{"formula": "NO adsorbed on Co/Si-terminated CoSi(100)", "xc": "detailed balance with unit sticking on rev-vdW-DF2", "remark": "this method missed its lab check on binding energies", "log10 of the desorption rate constant in s⁻¹ (200 °C)": -10.1, "log10 of the desorption rate constant in s⁻¹ (300 °C)": -5.6, "log10 of the desorption rate constant in s⁻¹ (400 °C)": -2.5}
{"formula": "TaBr5* + H* → TaBr4* + HBr* on Al-terminated Al3Ta(110)", "xc": "optB88-vdW//rev-vdW-DF2", "remark": "the same calculation in rev-vdW-DF2 missed its lab check; close to its periodic image, so may depend on the cell's size; probably too high; only an estimate, as no saddle converged", "activation barrier from the separately adsorbed reactants [eV]": 0.39}
{"formula": "gas-phase dissociative ionization e⁻ + MoCl(PMe3) → Mo(PMe3) + Cl⁺ + 2 e⁻", "xc": "PBE0-D3(BJ)//ωB97X-D3(BJ)", "remark": "not checked against measurements; a ground state's spin is unsure", "thermochemical threshold energy at 0 K [eV]": 17.97}
{"formula": "an N vacancy with added O near the interface of Si3N4 on Si(001)", "case": "0.1 Å into the Si from interface 1", "xc": "hybrid DFT (HSE06)", "remark": "one site in one model", "net spin moment (charge state 0) [μB]": 1, "length of the O atom's shortest bond, to Si (charge state 0) [Å]": 1.653, "intrinsic atomic orbital (IAO) charge of the O atom (charge state 0) [e]": -0.90, "largest Hirshfeld spin of one atom, on Si (charge state 0) [μB]": 0.49}